Relaxed structures from a DFT study of Si on C's site at the Si core of the Frank partial of vacancy type in SiC (P63mc)

They can include metastable forms and reference structures, such as a clean host or a free molecule. Learned potentials proposed many of the starting structures, and made any amorphous part.

The defect in the perfect supercell (C383Si385, charge +2), relaxed in r2SCAN with forces of up to 0.14 eV/Å left:
768
Lattice="15.992 -20.1532 0 15.992 20.1532 0 0 0 12.3107" pbc="T T T"
C 17.77 -15.726 0.001
C 10.66 -13.224 -0.001
C 15.992 -13.217 -0.001
Si 19.548 -12.586 -0.001
C 8.884 -10.702 0
C 14.215 -10.695 0
C 19.547 -10.696 0
Si 10.66 -10.075 0
Si 15.992 -10.071 0
Si 21.324 -10.073 0
C 10.662 -8.188 0
C 15.992 -8.185 0
C 21.323 -8.186 -0.001
Si 7.111 -7.564 0
Si 12.439 -7.556 0
Si 17.769 -7.554 0
Si 23.099 -7.557 0
C 7.114 -5.668 0
C 12.44 -5.662 0
C 17.769 -5.661 -0.001
C 23.099 -5.663 -0.001
Si 5.339 -5.053 0.001
Si 10.664 -5.04 0
Si 15.992 -5.038 -0.001
C 5.34 -3.158 0.003
C 10.665 -3.152 0.001
C 15.993 -3.15 0
C 21.322 -3.151 -0.001
Si 3.563 -2.54 0.005
Si 8.891 -2.522 0.001
Si 14.217 -2.52 0
Si 19.544 -2.519 -0.001
C 8.892 -0.626 0.002
C 14.217 -0.626 0.001
C 19.544 -0.626 0
Si 10.671 0 0.002
Si 15.994 -0.002 0.001
Si 21.319 -0.002 0
C 5.342 1.895 0.003
C 10.665 1.887 0.001
C 15.992 1.886 0
C 21.321 1.886 -0.001
Si 7.125 2.528 0
Si 12.444 2.519 0.001
Si 17.769 2.517 0
Si 23.096 2.519 -0.001
C 7.114 4.419 0
C 12.44 4.411 0
C 17.769 4.41 -0.001
C 23.099 4.412 -0.001
Si 10.665 5.038 0
Si 15.992 5.034 -0.001
Si 21.321 5.035 -0.001
C 10.662 6.924 0
C 15.992 6.921 0
C 21.323 6.923 -0.001
Si 8.886 7.559 0
Si 14.215 7.551 0
Si 19.546 7.551 -0.001
Si 24.874 7.558 -0.001
C 14.214 9.444 0
C 19.547 9.444 -0.001
C 8.884 9.452 0
Si 10.661 10.073 0
Si 15.992 10.062 -0.001
C 10.66 11.962 -0.001
Si 12.436 12.587 -0.001
Si 15.088 -17.61 1.535
C 15.101 -15.724 1.539
Si 13.322 -15.104 1.537
Si 18.663 -15.099 1.539
C 13.325 -13.22 1.538
C 18.66 -13.217 1.54
Si 11.547 -12.591 1.538
Si 16.881 -12.585 1.538
C 11.549 -10.698 1.538
C 16.881 -10.695 1.539
C 22.212 -10.697 1.539
Si 7.996 -10.08 1.539
Si 13.326 -10.072 1.539
Si 18.658 -10.071 1.539
C 7.998 -8.192 1.539
C 13.327 -8.186 1.539
C 18.657 -8.185 1.539
C 23.988 -8.188 1.538
Si 9.775 -7.559 1.539
Si 15.104 -7.555 1.539
Si 20.434 -7.555 1.539
Si 25.764 -7.56 1.538
C 9.776 -5.664 1.539
C 15.104 -5.661 1.539
C 20.434 -5.662 1.538
C 25.764 -5.664 1.537
Si 8.001 -5.045 1.539
Si 13.328 -5.039 1.539
Si 18.657 -5.038 1.538
Si 23.986 -5.04 1.537
C 2.712 -3.23 1.543
C 8.003 -3.154 1.541
C 13.329 -3.151 1.539
C 18.657 -3.15 1.538
C 23.986 -3.151 1.537
C 29.32 -3.151 1.536
Si 6.229 -2.526 1.541
Si 11.554 -2.52 1.54
Si 16.881 -2.519 1.538
Si 22.208 -2.52 1.537
Si 27.538 -2.522 1.536
Si 0.89 -0.639 1.529
C 6.235 -0.626 1.545
C 11.554 -0.626 1.54
C 16.88 -0.626 1.539
C 22.208 -0.626 1.538
C 27.535 -0.625 1.536
Si 8.017 0.002 1.543
Si 13.332 -0.002 1.54
Si 18.656 -0.002 1.539
Si 23.981 -0.001 1.537
Si 29.304 0.006 1.53
C 8.003 1.89 1.541
C 13.329 1.886 1.539
C 18.657 1.886 1.538
C 23.986 1.887 1.537
C 29.316 1.891 1.536
C 2.708 1.96 1.544
Si 9.784 2.522 1.541
Si 15.106 2.517 1.539
Si 20.433 2.517 1.538
Si 25.759 2.521 1.537
Si 4.487 2.571 1.544
C 4.46 4.445 1.541
C 9.777 4.414 1.54
C 15.104 4.41 1.539
C 20.434 4.411 1.538
C 25.764 4.414 1.537
Si 8.002 5.044 1.54
Si 13.328 5.035 1.539
Si 18.657 5.034 1.538
Si 23.985 5.038 1.537
C 7.998 6.929 1.54
C 13.326 6.922 1.539
C 18.658 6.921 1.539
C 23.988 6.925 1.538
Si 16.88 7.549 1.538
Si 6.223 7.565 1.539
Si 11.55 7.554 1.539
Si 22.21 7.554 1.538
C 11.548 9.448 1.539
C 16.881 9.443 1.539
C 22.212 9.447 1.539
Si 7.997 10.077 1.539
Si 13.325 10.066 1.539
Si 18.659 10.063 1.539
C 13.323 11.954 1.538
C 18.661 11.951 1.539
Si 15.1 12.572 1.538
Si 20.446 12.571 1.54
C 15.1 14.465 1.538
C 20.457 14.458 1.54
Si 13.326 15.103 1.537
Si 18.685 15.05 1.54
Si 16.879 17.348 1.534
Si 2.936 0.118 1.569
C 15.976 -18.194 3.11
Si 17.78 -17.606 3.094
C 17.771 -15.722 3.081
Si 15.99 -15.098 3.079
C 10.66 -13.225 3.077
C 15.992 -13.216 3.078
C 21.327 -13.216 3.081
Si 14.213 -12.586 3.077
Si 19.548 -12.586 3.079
C 8.884 -10.702 3.078
C 14.215 -10.695 3.077
C 19.547 -10.695 3.078
Si 10.661 -10.075 3.078
Si 15.992 -10.071 3.078
Si 21.324 -10.073 3.079
C 10.662 -8.188 3.078
C 15.992 -8.185 3.078
C 21.323 -8.186 3.077
Si 7.112 -7.564 3.079
Si 12.439 -7.556 3.078
Si 17.769 -7.554 3.078
Si 23.099 -7.557 3.077
C 7.115 -5.669 3.08
C 12.44 -5.662 3.078
C 17.769 -5.661 3.077
C 23.099 -5.663 3.076
Si 5.34 -5.053 3.079
Si 10.664 -5.041 3.078
Si 15.992 -5.038 3.077
Si 21.321 -5.039 3.076
Si 26.651 -5.043 3.075
C 5.343 -3.159 3.081
C 10.666 -3.152 3.079
C 15.993 -3.15 3.078
C 21.321 -3.151 3.076
C 26.652 -3.152 3.075
Si 3.569 -2.537 3.078
Si 8.892 -2.522 3.08
Si 14.217 -2.52 3.078
Si 19.544 -2.519 3.076
Si 24.872 -2.521 3.075
C 3.623 -0.629 3.119
C 8.893 -0.626 3.082
C 14.217 -0.626 3.079
C 19.544 -0.626 3.077
C 24.871 -0.626 3.076
C 30.169 -0.63 3.098
Si 5.393 0.007 3.107
Si 10.672 -0.001 3.081
Si 15.993 -0.002 3.078
Si 21.319 -0.002 3.077
Si 26.641 0.001 3.075
C 5.346 1.896 3.083
C 10.666 1.887 3.079
C 15.992 1.886 3.078
C 21.321 1.886 3.076
C 26.65 1.889 3.076
Si 7.127 2.529 3.084
Si 12.444 2.519 3.079
Si 17.769 2.517 3.078
Si 23.095 2.519 3.076
Si 28.421 2.527 3.077
C 7.115 4.419 3.081
C 12.44 4.411 3.078
C 17.769 4.41 3.077
C 23.098 4.412 3.076
C 28.429 4.419 3.077
Si 10.665 5.038 3.079
Si 15.992 5.034 3.077
Si 21.321 5.035 3.076
Si 26.649 5.042 3.076
Si 5.342 5.056 3.084
C 10.662 6.924 3.078
C 15.992 6.921 3.078
C 21.323 6.922 3.078
Si 8.886 7.559 3.079
Si 14.215 7.551 3.077
Si 19.546 7.551 3.078
Si 24.874 7.558 3.077
C 14.214 9.444 3.078
C 19.547 9.444 3.079
C 8.884 9.452 3.078
Si 10.661 10.073 3.078
Si 15.992 10.062 3.079
Si 21.325 10.066 3.08
C 10.66 11.962 3.077
C 15.991 11.95 3.08
C 21.327 11.954 3.082
Si 12.436 12.587 3.077
Si 17.771 12.572 3.081
C 12.437 14.485 3.076
C 17.771 14.465 3.081
Si 15.979 15.05 3.099
C 15.97 16.924 3.116
Si 14.212 17.613 3.082
Si 31.866 0.119 3.316
Si 15.081 -17.58 4.649
C 15.095 -15.707 4.628
Si 13.316 -15.097 4.618
Si 18.661 -15.102 4.62
C 13.323 -13.216 4.616
C 18.659 -13.219 4.618
Si 11.545 -12.588 4.615
Si 16.882 -12.585 4.617
C 11.549 -10.697 4.616
C 16.881 -10.694 4.617
C 22.212 -10.697 4.618
Si 7.997 -10.08 4.617
Si 13.326 -10.072 4.617
Si 18.659 -10.071 4.617
C 7.998 -8.191 4.618
C 13.327 -8.186 4.617
C 18.657 -8.185 4.617
C 23.987 -8.188 4.616
Si 9.775 -7.559 4.617
Si 15.104 -7.554 4.617
Si 20.434 -7.555 4.616
Si 25.763 -7.56 4.616
C 9.777 -5.664 4.618
C 15.104 -5.661 4.616
C 20.434 -5.662 4.615
C 25.763 -5.665 4.614
Si 8.002 -5.044 4.618
Si 13.328 -5.039 4.616
Si 18.657 -5.038 4.615
Si 23.985 -5.04 4.614
C 2.666 -3.15 4.616
C 8.004 -3.154 4.62
C 13.329 -3.151 4.617
C 18.657 -3.15 4.616
C 23.985 -3.151 4.614
C 29.313 -3.159 4.62
Si 6.231 -2.525 4.622
Si 11.554 -2.52 4.618
Si 16.88 -2.519 4.616
Si 22.207 -2.52 4.614
Si 27.534 -2.526 4.616
C 6.249 -0.628 4.637
C 11.554 -0.626 4.619
C 16.88 -0.626 4.617
C 22.207 -0.626 4.615
C 27.522 -0.628 4.62
Si 2.682 0.007 4.637
Si 8.021 0.001 4.628
Si 13.332 -0.001 4.618
Si 18.656 -0.002 4.616
Si 23.98 -0.001 4.614
Si 29.279 0.009 4.646
C 2.67 1.892 4.621
C 8.005 1.889 4.622
C 13.329 1.886 4.617
C 18.656 1.886 4.616
C 23.984 1.887 4.614
C 29.312 1.896 4.621
Si 4.454 2.528 4.623
Si 9.783 2.522 4.62
Si 15.106 2.517 4.617
Si 20.432 2.518 4.615
Si 25.757 2.522 4.614
C 4.445 4.42 4.618
C 9.777 4.414 4.618
C 15.104 4.41 4.617
C 20.433 4.411 4.615
C 25.762 4.415 4.615
Si 8.002 5.043 4.62
Si 13.328 5.035 4.617
Si 18.656 5.034 4.616
Si 23.984 5.038 4.615
C 7.998 6.929 4.618
C 13.327 6.922 4.617
C 18.657 6.921 4.617
C 23.987 6.925 4.616
Si 16.881 7.55 4.616
Si 6.223 7.565 4.62
Si 11.55 7.554 4.617
Si 22.21 7.554 4.617
C 11.548 9.447 4.617
C 16.881 9.443 4.617
C 22.213 9.447 4.618
Si 7.997 10.077 4.617
Si 13.324 10.066 4.617
Si 18.659 10.065 4.619
C 13.321 11.953 4.617
C 18.66 11.953 4.619
Si 15.098 12.57 4.624
Si 20.436 12.586 4.618
C 15.092 14.457 4.633
C 20.436 14.485 4.617
Si 13.321 15.099 4.619
Si 18.658 15.102 4.616
Si 16.876 17.614 4.622
C 0.893 -0.63 4.677
C 15.988 -18.256 6.16
Si 17.77 -17.624 6.163
C 17.768 -15.732 6.157
Si 15.993 -15.094 6.161
C 10.659 -13.223 6.155
C 15.994 -13.214 6.157
C 21.325 -13.224 6.157
Si 14.214 -12.586 6.155
Si 19.549 -12.588 6.157
C 8.885 -10.701 6.156
C 14.215 -10.695 6.155
C 19.547 -10.696 6.156
Si 10.661 -10.075 6.156
Si 15.993 -10.07 6.156
Si 21.324 -10.073 6.156
C 10.662 -8.188 6.156
C 15.992 -8.184 6.155
C 21.322 -8.186 6.155
Si 7.109 -7.561 6.156
Si 12.439 -7.556 6.156
Si 17.769 -7.554 6.155
Si 23.098 -7.557 6.155
C 7.109 -5.665 6.156
C 12.44 -5.662 6.156
C 17.769 -5.661 6.155
C 23.098 -5.663 6.153
Si 5.333 -5.044 6.156
Si 10.665 -5.04 6.156
Si 15.992 -5.038 6.155
Si 21.321 -5.039 6.154
Si 26.648 -5.044 6.154
C 5.333 -3.152 6.157
C 10.666 -3.152 6.157
C 15.993 -3.15 6.155
C 21.321 -3.151 6.154
C 26.647 -3.154 6.154
Si 3.558 -2.523 6.159
Si 8.891 -2.522 6.159
Si 14.217 -2.52 6.155
Si 19.544 -2.519 6.154
Si 24.869 -2.521 6.153
C 3.563 -0.625 6.165
C 8.897 -0.626 6.163
C 14.217 -0.626 6.156
C 19.543 -0.626 6.154
C 24.866 -0.626 6.154
C 30.201 -0.626 6.158
Si 5.344 0.001 6.165
Si 10.672 0 6.16
Si 15.994 -0.002 6.156
Si 21.317 -0.001 6.154
Si 26.634 0.002 6.16
Si 31.974 0.009 6.197
C 5.336 1.889 6.159
C 10.666 1.887 6.158
C 15.993 1.886 6.155
C 21.32 1.886 6.154
C 26.645 1.89 6.154
Si 7.116 2.523 6.16
Si 12.444 2.519 6.157
Si 17.769 2.517 6.155
Si 23.093 2.52 6.153
Si 28.414 2.531 6.159
C 7.11 4.415 6.157
C 12.44 4.412 6.156
C 17.769 4.41 6.155
C 23.097 4.413 6.154
C 28.424 4.421 6.155
Si 5.335 5.044 6.158
Si 10.665 5.038 6.157
Si 15.992 5.033 6.155
Si 21.32 5.036 6.154
Si 26.646 5.044 6.154
C 10.662 6.924 6.156
C 15.992 6.92 6.155
C 21.322 6.923 6.155
Si 8.886 7.559 6.156
Si 14.216 7.552 6.155
Si 19.546 7.552 6.155
Si 24.873 7.559 6.155
C 14.215 9.445 6.155
C 19.547 9.446 6.156
C 8.884 9.452 6.156
Si 10.661 10.073 6.156
Si 15.994 10.063 6.157
Si 21.324 10.071 6.156
C 10.659 11.961 6.155
C 15.994 11.951 6.158
C 21.324 11.961 6.156
Si 12.435 12.587 6.156
Si 17.77 12.585 6.156
C 12.432 14.483 6.155
C 17.768 14.484 6.156
Si 15.988 15.097 6.158
C 15.987 16.992 6.159
Si 14.21 17.626 6.156
Si 15.094 -17.617 7.696
C 15.1 -15.728 7.694
Si 13.321 -15.103 7.693
Si 18.66 -15.107 7.696
C 13.325 -13.219 7.693
C 18.659 -13.221 7.695
Si 11.547 -12.59 7.693
Si 16.884 -12.582 7.694
C 11.55 -10.698 7.694
C 16.882 -10.693 7.694
C 22.211 -10.699 7.695
Si 7.996 -10.078 7.695
Si 13.326 -10.072 7.694
Si 18.659 -10.071 7.695
C 7.997 -8.19 7.695
C 13.327 -8.186 7.694
C 18.658 -8.185 7.694
C 23.986 -8.189 7.693
Si 9.774 -7.558 7.695
Si 15.104 -7.554 7.695
Si 20.434 -7.555 7.694
Si 25.762 -7.561 7.693
C 9.774 -5.663 7.695
C 15.105 -5.661 7.694
C 20.434 -5.661 7.693
C 25.76 -5.666 7.692
Si 7.999 -5.042 7.695
Si 13.328 -5.039 7.694
Si 18.657 -5.038 7.693
Si 23.984 -5.041 7.692
C 2.665 -3.153 7.696
C 7.999 -3.152 7.696
C 13.329 -3.151 7.695
C 18.657 -3.15 7.694
C 23.983 -3.152 7.692
C 29.312 -3.157 7.691
Si 6.224 -2.522 7.697
Si 11.554 -2.52 7.695
Si 16.881 -2.519 7.694
Si 22.206 -2.52 7.692
Si 27.534 -2.523 7.691
C 0.893 -0.63 7.695
C 6.226 -0.626 7.7
C 11.556 -0.626 7.697
C 16.88 -0.626 7.694
C 22.204 -0.626 7.692
C 27.531 -0.626 7.69
Si 2.671 0.002 7.701
Si 8.006 0 7.698
Si 13.333 -0.001 7.696
Si 18.656 -0.002 7.694
Si 23.974 0 7.692
Si 29.3 0.004 7.693
C 2.666 1.89 7.698
C 8.001 1.888 7.697
C 13.329 1.886 7.695
C 18.656 1.886 7.694
C 23.981 1.888 7.691
C 29.312 1.893 7.691
Si 4.447 2.524 7.698
Si 9.779 2.52 7.696
Si 15.107 2.517 7.695
Si 20.432 2.517 7.693
Si 25.752 2.524 7.692
C 4.443 4.416 7.696
C 9.775 4.413 7.695
C 15.104 4.41 7.694
C 20.433 4.411 7.693
C 25.76 4.416 7.692
Si 8 5.04 7.695
Si 13.329 5.035 7.694
Si 18.657 5.034 7.693
Si 23.982 5.039 7.692
C 7.997 6.927 7.695
C 13.327 6.922 7.694
C 18.658 6.921 7.694
C 23.986 6.926 7.693
Si 16.881 7.549 7.694
Si 6.221 7.561 7.695
Si 11.551 7.555 7.694
Si 22.209 7.555 7.693
C 11.549 9.449 7.694
C 16.883 9.442 7.694
C 22.212 9.45 7.694
Si 7.996 10.076 7.695
Si 13.326 10.068 7.694
Si 18.659 10.068 7.695
C 13.325 11.957 7.693
C 18.659 11.959 7.694
Si 15.102 12.582 7.694
Si 20.436 12.59 7.695
C 15.099 14.479 7.693
C 20.435 14.487 7.695
Si 13.322 15.104 7.692
Si 18.658 15.107 7.695
Si 16.879 17.623 7.694
C 15.986 -18.256 9.227
Si 17.767 -17.625 9.233
C 17.767 -15.733 9.235
Si 15.992 -15.094 9.227
C 10.659 -13.223 9.232
C 15.994 -13.214 9.23
C 21.324 -13.224 9.234
Si 14.214 -12.586 9.232
Si 19.548 -12.589 9.233
C 8.884 -10.701 9.232
C 14.215 -10.695 9.233
C 19.547 -10.697 9.233
Si 10.661 -10.075 9.233
Si 15.992 -10.07 9.233
Si 21.323 -10.073 9.233
C 10.662 -8.187 9.233
C 15.992 -8.185 9.233
C 21.322 -8.186 9.232
Si 7.109 -7.561 9.233
Si 12.439 -7.556 9.233
Si 17.769 -7.554 9.233
Si 23.099 -7.557 9.233
C 7.109 -5.665 9.234
C 12.44 -5.662 9.233
C 17.769 -5.661 9.233
C 23.098 -5.663 9.232
Si 5.333 -5.045 9.234
Si 10.664 -5.04 9.233
Si 15.992 -5.038 9.232
Si 21.321 -5.039 9.232
Si 26.647 -5.044 9.229
C 5.332 -3.152 9.236
C 10.665 -3.151 9.234
C 15.993 -3.15 9.233
C 21.321 -3.151 9.232
C 26.646 -3.154 9.228
Si 3.556 -2.523 9.236
Si 8.89 -2.522 9.233
Si 14.217 -2.52 9.233
Si 19.544 -2.519 9.232
Si 24.869 -2.521 9.229
C 3.559 -0.625 9.239
C 8.892 -0.627 9.234
C 14.217 -0.626 9.234
C 19.543 -0.626 9.233
C 24.862 -0.626 9.227
C 30.196 -0.626 9.222
Si 5.339 0.001 9.235
Si 10.671 0 9.235
Si 15.994 -0.002 9.234
Si 21.318 -0.001 9.233
Si 26.629 0.001 9.223
Si 31.97 0.006 9.198
C 5.334 1.889 9.236
C 10.666 1.887 9.234
C 15.993 1.885 9.233
C 21.32 1.886 9.232
C 26.644 1.89 9.227
Si 7.114 2.522 9.234
Si 12.444 2.519 9.234
Si 17.77 2.517 9.233
Si 23.094 2.519 9.232
Si 28.413 2.531 9.227
C 7.11 4.415 9.234
C 12.44 4.411 9.233
C 17.769 4.41 9.233
C 23.098 4.413 9.232
C 28.423 4.421 9.229
Si 5.335 5.043 9.234
Si 10.665 5.037 9.232
Si 15.992 5.034 9.232
Si 21.32 5.036 9.232
Si 26.646 5.044 9.23
C 10.662 6.924 9.233
C 15.992 6.921 9.233
C 21.322 6.923 9.232
Si 8.886 7.558 9.232
Si 14.216 7.552 9.232
Si 19.546 7.552 9.232
Si 24.873 7.559 9.232
C 14.215 9.445 9.233
C 19.547 9.446 9.232
C 8.884 9.451 9.233
Si 10.661 10.072 9.233
Si 15.993 10.063 9.232
Si 21.323 10.071 9.233
C 10.659 11.961 9.232
C 15.994 11.95 9.229
C 21.324 11.961 9.233
Si 12.434 12.586 9.231
Si 17.769 12.585 9.233
C 12.431 14.482 9.229
C 17.768 14.484 9.233
Si 15.987 15.097 9.229
C 15.985 16.991 9.228
Si 14.208 17.626 9.227
Si 15.08 -17.581 10.742
C 0.884 -0.63 10.709
Si 29.267 0.005 10.738
C 15.093 -15.706 10.758
Si 13.316 -15.096 10.766
Si 18.66 -15.104 10.771
C 13.322 -13.215 10.771
C 18.659 -13.22 10.772
Si 11.545 -12.588 10.771
Si 16.882 -12.585 10.771
C 11.548 -10.697 10.771
C 16.881 -10.695 10.772
C 22.212 -10.698 10.771
Si 7.996 -10.079 10.771
Si 13.326 -10.072 10.772
Si 18.658 -10.071 10.772
C 7.998 -8.191 10.771
C 13.327 -8.186 10.772
C 18.657 -8.185 10.772
C 23.987 -8.188 10.771
Si 9.775 -7.559 10.772
Si 15.104 -7.555 10.772
Si 20.434 -7.555 10.772
Si 25.763 -7.56 10.771
C 9.776 -5.664 10.772
C 15.104 -5.661 10.772
C 20.434 -5.662 10.771
C 25.763 -5.665 10.77
Si 8.001 -5.044 10.771
Si 13.328 -5.039 10.771
Si 18.657 -5.038 10.771
Si 23.985 -5.04 10.77
C 2.663 -3.151 10.776
C 8.002 -3.153 10.773
C 13.329 -3.151 10.772
C 18.657 -3.15 10.772
C 23.986 -3.151 10.77
C 29.31 -3.16 10.762
Si 6.227 -2.526 10.772
Si 11.553 -2.52 10.772
Si 16.881 -2.519 10.771
Si 22.208 -2.52 10.77
Si 27.532 -2.524 10.764
C 6.237 -0.628 10.767
C 11.554 -0.626 10.773
C 16.881 -0.626 10.772
C 22.207 -0.626 10.771
C 27.511 -0.627 10.755
Si 2.666 0.006 10.769
Si 8.016 0.002 10.772
Si 13.332 -0.002 10.773
Si 18.656 -0.002 10.772
Si 23.979 -0.001 10.77
C 2.666 1.891 10.775
C 8.003 1.888 10.772
C 13.329 1.886 10.772
C 18.657 1.886 10.771
C 23.984 1.887 10.77
C 29.308 1.896 10.76
Si 4.449 2.527 10.773
Si 9.782 2.521 10.772
Si 15.106 2.517 10.772
Si 20.432 2.517 10.772
Si 25.757 2.522 10.77
C 4.444 4.419 10.774
C 9.776 4.413 10.772
C 15.104 4.41 10.772
C 20.434 4.411 10.771
C 25.763 4.415 10.77
Si 8.002 5.042 10.77
Si 13.328 5.035 10.771
Si 18.657 5.034 10.771
Si 23.984 5.038 10.77
C 7.998 6.928 10.772
C 13.327 6.922 10.772
C 18.657 6.921 10.771
C 23.987 6.925 10.771
Si 16.881 7.55 10.771
Si 6.223 7.564 10.77
Si 11.55 7.554 10.771
Si 22.21 7.554 10.77
C 11.547 9.447 10.771
C 16.881 9.443 10.771
C 22.212 9.447 10.77
Si 7.997 10.077 10.772
Si 13.324 10.065 10.771
Si 18.659 10.065 10.771
C 13.321 11.952 10.77
C 18.66 11.954 10.77
Si 15.097 12.569 10.763
Si 20.436 12.587 10.772
C 15.091 14.455 10.754
C 20.435 14.485 10.773
Si 13.32 15.1 10.764
Si 18.657 15.102 10.774
Si 16.872 17.615 10.764
Si 31.847 0.108 12.093
C 15.968 -18.191 12.272
Si 17.772 -17.613 12.302
Si 15.99 -15.1 12.307
C 21.326 -13.217 12.309
Si 14.213 -12.586 12.309
Si 21.321 -5.039 12.309
Si 26.651 -5.043 12.308
C 26.652 -3.152 12.308
Si 24.872 -2.521 12.309
C 3.596 -0.631 12.296
C 24.87 -0.626 12.309
C 30.14 -0.629 12.266
Si 5.382 0.008 12.304
Si 26.64 0 12.306
C 26.65 1.888 12.307
Si 28.421 2.527 12.305
C 28.429 4.419 12.308
Si 26.649 5.042 12.309
Si 5.341 5.055 12.306
Si 21.325 10.066 12.309
C 15.991 11.95 12.308
C 21.327 11.954 12.307
Si 17.771 12.572 12.308
C 12.437 14.485 12.309
C 17.77 14.466 12.309
Si 15.977 15.051 12.286
C 15.967 16.921 12.271
Si 14.208 17.617 12.296
